Simulation summary

crystal & symmetry & theory & remark & energy relative to the P4/ncc structure [meV/atom] \\
\hline
tungsten oxide WO3 & Pm-3m & GGA-PBEsol & - & 18.37 \\
tungsten selenide WSe3 & P4/nmm & r²SCAN & doubtful: it includes the strain energy of another functional's geometry & 281.2 \\
tungsten sulfide WS3 & Pm-3m & LDA & doubtful: it includes the strain energy of another functional's geometry & 314.6 \\